gas-phase dissociative ionization e⁻ + MoO2(NMe2)2 → MoO2(NMe2)⁺ + NMe2 + 2 e⁻
functional: ωB97M-V//ωB97X-D3(BJ)
remark: not checked against measurements
thermochemical threshold Eth(0 K): 11.34 eV

amorphous SiO₂ surface with 4.1 fluorine atoms per square nanometer, etch step (*O)SiF3 + COF2(g) → *OCOF + SiF4(g) (COF2 breaking the last Si-O back bond; once the site has reacted with 1 HF), surface Si with pre-reaction bonds to F of 1.56, 1.57 and 1.57 Å and to O of 1.61 Å, of which the 1.61 Å one breaks, lateral cell area 1.45 nm²
functional: HSE06-D3(BJ)//r2SCAN+rVV10
remark: not checked against measurements; one patch of a glass that a learned potential made; one site of one small amorphous model; the surface is metastable, as it has a lower form
adsorption energy ΔE_ads of the unreacted species (more negative = more strongly bound): -0.19 eV
ΔE_rxn with reactants and products at infinite separation: -0.26 eV
reaction energy from separated reactants to separated products at the most favorable site found: -0.30 eV
reaction energy ΔEr (free reactants to adsorbed products, desorption excluded): -0.66 eV
desorption energy E_des of the volatile product: 0.40 eV

Mo [Im3̄m, No. 229], free-standing (110) nanofilm (thickness 1.78 nm), slab of 8 atomic layers, ordered N adlayer (7.1 atoms/nm²) on the top surface, 300 K, transport along [11̄1̄]
functional: PBEsol on rescaled r2SCAN geometries
remark: not checked against measurements
ballistic conductance per unit width G/W: 23.9 G₀/nm
Sharvin conductance per unit area: 1.05 ×10¹⁵ S/m²
ratio of ballistic conductance per cross-sectional area to that of the bulk: 0.809
bulk-normalized conductivity (CRTA, same τ as bulk): 0.601
ballistic conductance relative to the clean film along the same crystal direction: 0.756

0.25 ML O(fcc)/Ir(111)-(2×2), C atom (in CH3AlCl; bonded to 3 H and Al, and to Ir of the surface) of reacted AlMe2Cl (split into CH3AlCl (on Ir and O) and CH3 (on O)), adsorbed at an areal density of 0.98/nm²
functional: r2SCAN on r2SCAN+rVV10 geometries
remark: other products may be lower
Bader effective charge of carbon in the ground state: -0.48 e
final-state partial charge on C from Bader analysis, including the charge of the core hole: -1.26 e
extra electrons in the adsorbate's Bader volumes with the core hole relative to the ground state (overestimate of charge transfer): 0.63

vitreous Si₃N₄, reaction Si-N + HF → Si-F + H-N of one molecule with one Si-N bond, a single typical 1.74 Å bond between the attacked Si (bound to 4 N) and the leaving N (bound to 3 Si, angles to the bond 109° and 130°)
functional: rev-vdW-DF2 on r2SCAN+rVV10 geometries
remark: the same calculation in r2SCAN+rVV10 missed its lab check on reaction energies; a learned potential made the glass; the molecule splits at another bond first; the attacked bond doesn't fully break
energy of reaction from the separated gas molecule and glass, negative when energetically favored: 0.31 eV

H-covered Si(001)-(2×1) whose reaction site has one P atom directly underneath, reaction SiH2(g) + H* → SiH3* (insertion in a surface bond) at a surface Si atom, surface supercell of 2.36 nm²
functional: r2SCAN+rVV10
Si-Si bond length of the newly formed bond in the product: 2.34 angstrom
new Si-H bond length in the product: 1.48 angstrom

gaseous Al(iPr), name: isopropylaluminium
functional: CCSD(T)//ωB97X-D3(BJ)
vertical ionization energy: 7.49 eV
IP_ad: 7.32 eV

pair of neutral O and Kr atoms in vacuum, lowest electronic state found, classical scattering, repulsive part of the potential, vs. center-of-mass energy
functional: scalar-relativistic CCSD(T)
remark: not checked against measurements
momentum-transport cross section for collisions at 100 eV: 2.59 Å²
momentum-transport cross section for collisions at 300 eV: 1.57 Å²
momentum-transport cross section for collisions at 1000 eV: 0.742 Å²
momentum-transport cross section for collisions at 3000 eV: 0.329 Å²

N_O point defect in a-HfO₂ sandwiched by W(110) contacts, N = 8.8×10¹³ cm⁻², 1.1 Å from the electrode's outermost plane at interface 1, site with 1 Hf and 3 W bonds
functional: r²SCAN
remark: one site in one model
Bader electron transfer from the defect to the electrode: -0.27
distance from the N atom to its nearest bonded neighbour, W: 2.04 angstrom
net atomic charge of N from Bader analysis: -1.63 e

a (110) superlattice of rock-salt MgO and CaO, 3 and 1 cation planes in turn, stress-free, space group Pmmm, pseudocubic axes a ≤ b, single domain at 0 K and fixed strain
functional: GGA-PBEsol
remark: not checked against measurements; r2SCAN+rVV10 misses the rise in permittivity seen in real (Be,Mg)O films
εr (E ⊥ layers, between ±1 MV/cm): 13.3
induced dipole moment per unit volume perpendicular to the layers at 1 MV/cm: 1.09 μC cm⁻²
energy storage density (ESD) for a cross-plane field of 1 MV/cm: 0.54 J/cm³

aqueous cleavage of the B-O bond of B(OH)2-OSi(OH)3 (a cluster model of borosilicate glass) by water (helped by ethylenediamine), 3 additional explicit water molecules, 1 M etchant, associative mechanism
functional: PBE0-D3(BJ)/SMD//B3LYP-D4
remark: this method missed its lab check
Δ‡G at 25 °C (greatest increase from the reactants or any preceding local minimum): 45.1 kJ mol⁻¹
log10 k (Eyring, per bond, k in s⁻¹, 25 °C, 1 M etchant): 4.9

single Co adatom on free-standing graphene with a divacancy whose reconstruction gives three five-membered and three seven-membered rings
functional: HSE06+rVV10 on r2SCAN+rVV10 geometries
remark: not checked against measurements
penetration barrier through the sheet from the landing site: 3.05 eV

Si (001) (2×1 phase, H-capped elsewhere), band of the rock of SiH3 bonded to Si (2 modes per cell) at the reacting site after the step Si2H6(g) → Si2H5* + H* (at the two atoms of one dimer (bare Si and bare Si)), simulation cell of 2.4 nm²
functional: r2SCAN+rVV10
remark: the product may have lower forms
share of the assigned vibration in the band: 58 %

NH3 adsorbed on bare monoclinic WO3(001), coverage 0.92 per nm², intact
functional: r2SCAN+rVV10
total Bader charge summed over the adsorbate atoms, net of nuclear charge: 0.13 e
VL shift upon adsorption: -0.61 eV

the first transition state in the aqueous cleavage of the Si-O bond of Si(SiH3)3-OH (a cluster model of silicon) by F⁻, 3 further explicit waters, etchant at 1 mol/L, associative path; at this point: Si-F forms
functional: B3LYP-D4/C-PCM
Si–O(leaving group) distance: 1.701 angstrom
imaginary frequency magnitude: 103 cm^-1
silicon–fluorine separation along the forming bond: 2.149 angstrom
forming bond–leaving group bond angle: 81 degrees

amorphous InGaZnO_x (In/Ga/Zn molar ratio 3/1/1), In atom (neighbours O at 2.07, 2.14, 2.15, 2.29 and 2.38 Å; H at 1.89 Å; nearest metal Zn at 2.93 Å; 1.89 Å from the defect) at interstitial H (charge -1; as H on metal; nearest metals In at 1.9 Å, In at 2.0 Å, In at 2.7 Å, Zn at 2.9 Å and In at 3.2 Å)
functional: r²SCAN
remark: such values missed their lab check, which had only other elements; a learned potential made the glass; usually not the lowest form at this charge; includes a lasting rearrangement of the glass
¹¹⁵In nuclear quadrupole coupling constant (C_Q): -166 MHz
electric-field-gradient (EFG) asymmetry η: 0.78

bare W(110), reaction HfCp(OMe)3 → C8H13HfO3* + H* (by C-H scission; HfCp(OMe)3 = (cyclopentadienyl)trimethoxohafnium) at a full inhibitor layer of acetylacetone (enol) (bound by Hacac → C5H7O2* + ½ H2; 2.7 per nm²), 1.48 nm² cell, gas at 10 Pa
functional: transition-state theory on r2SCAN+rVV10
remark: not checked against measurements; assumes that the H is carried off; with estimated vibrations
log10 of the site-normalized net reaction rate in s⁻¹ at 150 °C, with competing channels neglected: -13.7
log10 of the site-normalized net reaction rate in s⁻¹ at 250 °C, with competing channels neglected: -12.5
log10 of the site-normalized net reaction rate in s⁻¹ at 350 °C, with competing channels neglected: -11.7

the gas-phase dissociation RhCl2⁺ → RhCl + Cl⁺
functional: ωB97M-V//ωB97X-D3(BJ)
remark: not checked against measurements; a ground state's spin is unsure
D(0 K): 5.71 eV

reaction Ni(Me-amd)* → Ni* + Me-amd* on Ni(111), Me-amd: N,N'-dimethylacetamidinate
functional: harmonic transition-state theory on r2SCAN+rVV10//rev-vdW-DF2
remark: the same calculation in rev-vdW-DF2 missed its lab check on barriers
log10(k1/s⁻¹), forward step, T = 200 °C: 7.7
log10(k1/s⁻¹), forward step, T = 300 °C: 8.6
log10(k1/s⁻¹), forward step, T = 400 °C: 9.3
log10 of the reverse rate constant in s⁻¹ at 300 °C, per site at unit coverages: 9.7

an extra H atom in amorphous Ti37Al27C36, in one cell, at the most stable site, with nearby atoms Ti 1.92, Ti 1.99, Ti 2.03, Ti 2.22 Å away
functional: r²SCAN
remark: a learned potential made the glass
atoms-in-molecules (AIM) net charge on the H atom: -0.58 e
approximate partial molar volume of hydrogen (per atom): 1.7 Å3
maximum host-atom displacement d_max (found for aluminum): 0.14 angstrom

conversion of an adsorbed C6 ring into an adsorbed C6 chain on Ru(0001), chain-C6: a chain of bare carbon atoms, ring-C6: a ring of bare carbon atoms
functional: RPBE//rev-vdW-DF2
remark: not checked against measurements
energy of reaction with all species adsorbed separately: -0.53 eV

InGaZnO₄ (amorphous, low density, 5.24 g/cm³), H atom (of a hydroxyl; nearest O at 1.006 and 1.62 Å; its O has In at 2.12 Å (which has 4 O), In at 2.41 Å (6 O), In at 2.58 Å (5 O)) at an O vacancy holding two H (charge +2; as one H on metal and a hydroxyl; the missing O was bonded to 2 Ga and 1 Zn; nearest metals Ga at 1.9 Å, Ga at 1.9 Å, Zn at 2.6 Å, In at 3.6 Å and Ga at 3.8 Å)
functional: LAK on r2SCAN geometries
remark: such values missed their lab check, which had only other elements; a learned potential made the glass
²H quadrupole coupling constant C_Q: 0.178 MHz
electric-field-gradient (EFG) asymmetry η: 0.03

organosilica glass (SiCOH) with Si:CH3 = 3:1 (model composition Si₃₀C₁₀O₅₅H₃₀), one N2 molecule
functional: r2SCAN on r2SCAN+rVV10 geometries
remark: not checked against measurements; the glass is a bond-switching model; in some cells what the saddle joins is unconfirmed, or the top is approximate, as no saddle converged, or the barrier is only a lower bound for its path
median permeation activation energy EP (5 cells, maximum along the most favorable pathway through the glass, measured from the free gas): 0.63 eV

Si₂Cl₆/Mo₃Si(110) (Si-terminated)
functional: detailed balance with unit sticking on optB88-vdW//rev-vdW-DF2
remark: the same calculation in rev-vdW-DF2 missed its lab check on binding energies
log10 k_des (s⁻¹) at 200 °C: 10.0
log10 k_des (s⁻¹) at 300 °C: 11.2
log10 k_des (s⁻¹) at 400 °C: 12.0

hydrogen-terminated germanium (100)-(2×1) with one hydrogen atom at each end of every dimer, band of the rock of CH3 bonded to Si (the highest in wavenumber of 3 such; 3 modes per cell) at the reacting site after the step Ge-H* + SiMe3(NMe2) → Ge-SiMe3* + HNMe2, simulation cell of 1.3 nm²
functional: rev-vdW-DF2
remark: not checked against measurements; the product may have lower forms
integrated IR absorption intensity per cell, polarised along the surface normal: 74 km/mol

hydrogen outdiffusion at the silicon-terminated (111) surface of C54 TiSi₂, axes a < b < c, 1.5 H atoms/nm², from its most stable site up to 2.15 Å deep to that on the surface
functional: BEEF-vdW on rescaled rev-vdW-DF2 geometries
remark: not checked against measurements; the clean surface is partly reconstructed
Ea (overall, without ZPE): 0.01 eV

polar orthorhombic HfO₂ (space group 29) with cation-site Er at 12.5% and compensating O vacancies on 3.12% of the O sublattice, mechanically free, single SQS configuration Hf₂₈Er₄O₆₂, uniform polarization flip, spacer layers turn polar and polar layers turn into spacers
functional: HSE06 on r2SCAN+rVV10 geometries
remark: not checked against measurements
switching barrier Eb: 46.9 meV per formula unit

reaction GaH(PH₃)(g) → Ga(PH₃)(g) + H(g)
functional: PBE0-D3(BJ)//ωB97X-D3(BJ)
remark: not checked against measurements
bond dissociation energy D_0: 2.66 eV

amorphous InGaZnO_x (In/Ga/Zn molar ratio 2/1/1), Zn atom (bonded to 3 O; to 4 O without the defect; 3.50 Å from the defect) at an O vacancy holding one H (charge -1; as H on metal; the missing O was bonded to 2 In and 1 Ga; nearest metals Ga at 1.5 Å, In at 1.7 Å, In at 2.3 Å, Ga at 3.8 Å and In at 3.9 Å)
functional: r²SCAN
remark: not checked against measurements; a learned potential made the glass; metals trap two of the electrons, and in HSE06 such forms are almost never as stable as charge +1; without the cell's charged background, about 0.2 eV higher per unit of positive charge; with the core hole its sign may differ
Zn 1s BE shift (initial state only) vs. mean Zn BE of the defect-free film: 0.43 eV
change in the atom's initial-state Zn 1s binding energy on introducing the defect: 0.30 eV

gas-phase ion-pair process e⁻ + Si₃H₈ → Si₂H₅⁺ + SiH₃⁻ + e⁻
functional: B2GP-PLYP-D3(BJ)//ωB97X-D3(BJ)
remark: not checked against measurements
thermochemical threshold Eth(0 K): 9.47 eV

one Rh atom on free-standing monolayer 1H-TaS2 with O in place of one S of the upper face, at the transition state for passing through
functional: rev-vdW-DF2
vertical displacement from the sheet midplane, upward positive: 0.86 angstrom
electrons lost by Rh according to Bader charge analysis: -0.01 e
Hirshfeld magnetic moment of Rh: 0.00 μ_B
total magnetisation: 0 μ_B
minimum Rh–O separation: 2.27 angstrom
minimum Rh–Ta separation: 2.41 angstrom

(001)-oriented ferroelectric BaTiO₃ film (P4mm) sandwiched between short-circuited iridium-terminated IrAl(001) electrodes, 16 cation planes thick, ending in TiO2 below and BaO above, CsCl-type IrAl strained to fit the film, abrupt single-domain model
functional: TASK on r2SCAN+rVV10 geometries
remark: not checked against measurements; the electrode is strained by up to 6.2%; carriers spilled into the film in r2SCAN+rVV10, so barriers and fields reflect a pinned band edge, not the interface
difference in average electron barrier height of the two interfaces (polarization up minus down): 0.83 eV